Computed values

W$_3$MoTe$_2$Se$_6$ (space group P$\bar{6}$m2) | r2SCAN+rVV10 | electron mass (in the ab plane): 0.45 m_e | electron mass (along c): 1.8 m_e
Rb$_2$ZrTe$_3$O$_{12}$ (space group R$\bar{3}$m) | DFT (r2SCAN) | electron mass (in the ab plane): 0.52 m_e | electron mass (along c): 0.46 m_e